First-principles data

Q: What does r²SCAN molecular dynamics give for one impact of a neutral 50 eV Ar atom on clean TiN(100) surface (perpendicular impact, aimed 1.08 Å laterally from a surface N at the very top and 1.12 Å from a Ti atom 0.2 Å beneath the top, 0 K slab) (remark: not checked against measurements; one trajectory, not a mean)?
A: The post-relaxation number of broken bonds between the remaining slab atoms is 6 and the number of bonds newly made in the slab between the atoms left, after relaxation is 3.